formula, symmetry, method, elastic shear modulus [GPa], Young's modulus (Y) [GPa]
AlCDyO, "P63mc, hexagonal", r²SCAN, 108, 267
AsGe3P2, "C2/m, monoclinic", r2SCAN+D4, 25, 60